DFT results

zirconium mononitride (space group Fm-3m), (2 1 0) surface, 4.59 × 10.25 Å² cell, 15.4 Å slab cleaved along a stepped path by r²SCAN (remark: r2SCAN probably overstates the clean faces' magnetism) => work function φ 2.3 eV [measured: ZrN (Fm-3m): work function 3.9 eV]
cobalt metal (space group P63/mmc), (4-1-30) surface, unreconstructed stepped surface, (10-10) terraces with closely spaced top two planes, edge termination second lowest in PBEsol energy, with 5-fold coordinated Co as its least coordinated atom by r²SCAN+rVV10 on rescaled PBEsol geometries (remark: not checked against measurements) => work function φ 4.4 eV [measured: Co (hcp, P63/mmc): work function 5 eV]
wolfram (space group Im-3m), (5 3 3) surface, off-cut from (211), not reconstructed by LDA on rescaled PBEsol geometries (remark: not checked against measurements) => work function φ 4.5 eV [measured: W (Im-3m): work function 4.6 eV (polycrystal, approximate value)]
iridium (space group Fm-3m), triangular iridium adatom island (15 atoms) on the (111)-oriented surface, unreconstructed, monolayer-high, unfaulted stacking, 6×6 supercell, A-type step edges (square microfacets) by GGA-PBEsol => work function φ 5.2 eV
titanium monocarbide (space group Fm-3m), (2 1 0) surface, optimized 1×1 slab, 15.5 Å thick, cut between layers with spacing d = 0.97 Å, Ti + C termination at both top and bottom by r²SCAN (remark: may depend on the slab's thickness) => work function φ 4.1 eV [measured: TiC (Fm-3m): work function 3.35 eV (apparent (Richardson) work function, thermionic emission)]